We ran HSE06 on ordered Cd₀.₅Zn₀.₅Te [R3m] and found that its theoretical electronic band gap is 1.45 eV.